First-principles data

PtNiGeSi (space group Pmn21), +0.8% biaxial strain in the (100) plane | SCAN | density of states within about 0.2 eV of the Fermi level 0.304 states/eV per atom
WMoS4, two-dimensional structure | PBEsol | lattice constant a 3.144 Å | lattice constant b 5.446 Å | mean distance to the nearest neighbour 2.393 Å | height between the outermost atoms 3.124 Å | shortest distance from Mo to its first shell of neighbours 2.393 Å | longest distance from Mo to its first shell of neighbours 2.398 Å
Co2NiCu2 (space group P3m1, no. 156), +1.5% uniaxial strain along [0001] | WC | net moment 0.76 μB/atom
LiPSe2 (space group Cc), +1.6% biaxial strain in the (100) plane | PBE | longest distance from P to its first shell of neighbours 2.375 Å | strain normal to the (100) plane -0.489 %